First-principles data

We ran transition-state theory on r²SCAN+rVV10 on tricarbonyl(trimethylenemethane)ruthenium adsorbed on a full inhibitor layer of (dimethylamino)dimethyl(octyl)silane (bound by SiMe2(nOct)(NMe2) + H* → SiC10H23* + C2H7N; 2.8 per nm²) on amorphous SiO2 with 4.1 OH per nm² (1.45 nm² cell, gas at 10 Pa) (remark: not checked against measurements; one patch of a glass that a learned potential made; the slab has a lower form; with estimated vibrations) and found that its log10 θeq of the intact molecule at 250 °C, neglecting reactions is -7.2.
We ran transition-state theory on r²SCAN+rVV10 on the reaction CoCp2 → C10H9Co* + H* (by C-H scission; CoCp2 = bis(cyclopentadienyl)cobalt) at a full inhibitor layer of butanethiol (bound by BuSH → C4H9S* + ½ H2; 5.7 per nm²), less one molecule per cell, on pristine Ru(0001) (supercell area 1.57 nm², p_gas = 10 Pa) (remark: not checked against measurements; assumes that the H is carried off; the inhibitors move aside, over an unknown barrier; with estimated vibrations) and found that its log10 of the site-normalized net reaction rate in s⁻¹ at 150 °C, with competing channels neglected is -3.9, its log10 of the site-normalized net reaction rate in s⁻¹ at 250 °C, with competing channels neglected is -3.3 and its log10 of the site-normalized net reaction rate in s⁻¹ at 350 °C, with competing channels neglected is -2.9.
When the reaction Ru(EtCp)(NC4H4) → Ru(EtCp)* + NC4H4* (Ru(EtCp)(NC4H4) = (ethylcyclopentadienyl)(pyrrolyl)ruthenium) on pristine cubic TaN(100), distorted (supercell area of 1.54 nm²) is calculated with rev-vdW-DF2//r²SCAN+rVV10 (remark: not checked against measurements; a structure isn't fully relaxed; its electronic state is in doubt; the ideal slab's distortion is peculiar to this cell), the reaction energy with the products still adsorbed, referenced to the separated reactants is -3.23 eV.
We ran r²SCAN+rVV10 on the reaction O-H* + Y(MeCp)3 → O-Y(MeCp)2* + MeCpH (Y(MeCp)3 = tris(methylcyclopentadienyl)yttrium) at a full inhibitor layer of (dimethylamino)trimethylsilane (bound by SiMe3(NMe2) + H* → SiC3H9* + C2H7N; 2.5 per nm²) on amorphous HfO2 with 6.7 OH/nm² (supercell area of 1.19 nm²) (remark: a surface atom is drawn up, over an unknown barrier; an unconfirmed saddle; one patch of a glass that a learned potential made) and found that its reacting H-C distance at the transition state is 1.31 Å, its reacting Y-O distance at the transition state is 2.26 Å, its reacting O-H distance at the transition state is 1.40 Å, its TS Y–C distance (reacting, shortest of 5) is 2.87 Å and its longest of 5 reacting Y–C distances in the TS geometry is 3.17 Å.
When HfCl4 adsorbed on a full inhibitor layer of butanethiol (bound by BuSH + OH* → C4H9S* + H2O; 5.5 per nm²), less one molecule per cell, on (0001) facet of wurtzite-type ZnO bearing 5.6 bridging hydroxyl (OH) groups per square nanometer (supercell area of 1.44 nm²) is calculated with transition-state theory on optB88-vdW//r²SCAN+rVV10 (remark: not checked against measurements; the polar slab has an unscreened field; with estimated vibrations), the Arrhenius activation energy of molecular desorption at 250 °C is 0.60 eV, the lg(k_des/s⁻¹), molecular desorption, T = 150 °C is 10.8, the lg(k_des/s⁻¹), molecular desorption, T = 250 °C is 12.2 and the lg(k_des/s⁻¹), molecular desorption, T = 350 °C is 13.1.
We ran transition-state theory on optB88-vdW//r²SCAN+rVV10 on the reaction [C6H6N]* + Ru(dmpd)2 → dmpd* + [C6H6N]Ru(dmpd) (Ru(dmpd)2 = bis(2,4-dimethylpentadienyl)ruthenium) at a full inhibitor layer of aniline (bound by aniline → C6H6N* + ½ H2; 5.4 per nm²), less one molecule per cell, on pristine Cu(111) (supercell area 1.48 nm², p_gas = 10 Pa) (remark: not checked against measurements; a higher saddle may lie on the way; a surface atom is drawn up, over an unknown barrier; no saddle was found; the products lie above the transition state; with estimated vibrations) and found that its log10 of the site-normalized net reaction rate in s⁻¹ at 150 °C, with competing channels neglected is -35.3, its log10 of the site-normalized net reaction rate in s⁻¹ at 250 °C, with competing channels neglected is -28.2 and its log10 of the site-normalized net reaction rate in s⁻¹ at 350 °C, with competing channels neglected is -23.4.
We ran RPBE//r²SCAN+rVV10 on the reaction O-H* + Zr(NMe2)4 → O-Zr(NMe2)3* + HNMe2 (with further changes of bonds; Zr(NMe2)4 = tetrakis(dimethylamido)zirconium) on TiN(111), with a full layer of O in the places of the next N, and H on one O in three (0.93 nm² cell) (remark: not checked against measurements; other bonds change too; the gaseous product is hardly bound there) and found that its reaction energy with the products still adsorbed, referenced to the separated reactants is 0.02 eV.
We ran transition-state theory on optB88-vdW//r²SCAN+rVV10 on the reaction SiH2(NEt2)2 → SiH2(NEt2)* + NEt2* (SiH2(NEt2)2 = bis(diethylamino)silane) at a full inhibitor layer of butanethiol (bound by BuSH → C4H9S* + ½ H2; 6.1 per nm²) on bare W(110) (1.48 nm² cell, gas at 10 Pa) (remark: not checked against measurements; from a constrained structure, not a true saddle; the inhibitors move aside, over an unknown barrier; with estimated vibrations) and found that its kB T² d ln k/dT for the reaction from the adsorbed state at 250 °C is 9.42 eV, its log10 of the forward rate constant from the adsorbed state (s⁻¹) at 250 °C is -78.5 and its lg of the reactive collision probability at the surface at 250 °C is -92.1.
We ran transition-state theory on optB88-vdW//r²SCAN+rVV10 on MoCl5 adsorbed on a full inhibitor layer of butanal (bound by butanal + H* → C4H9O*; 3.0 per nm²), less one molecule per cell, on hydroxylated monoclinic ZrO2(-111), with 4.5 bridging OH per nm² (1.33 nm² cell) (remark: not checked against measurements; with estimated vibrations) and found that its Arrhenius activation energy of molecular desorption at 400 °C is 1.51 eV, its lg(k_des/s⁻¹), molecular desorption, T = 250 °C is 3.2, its lg(k_des/s⁻¹), molecular desorption, T = 400 °C is 6.5 and its lg(k_des/s⁻¹), molecular desorption, T = 550 °C is 8.5.